Computed values

- B8AsP (R3m, No. 160): r2SCAN+rVV10 formation energy -0.24 eV/atom
- Mg2GeSiN4 (Pmn21): r2SCAN density 3.83 g/cm³, energy above competing phases 55 meV/atom, cohesive energy 4.89 eV/atom
- Cs3KRe2N6 (Aem2): r2SCAN formation energy -0.48 eV/atom
- Rb2PbO3 (Cmc21, No. 36), carriers: electrons: a thermal average over PBEsol's bands (fitted to HSE06's) electrons' conductivity mass on HSE06's bands 0.492 mₑ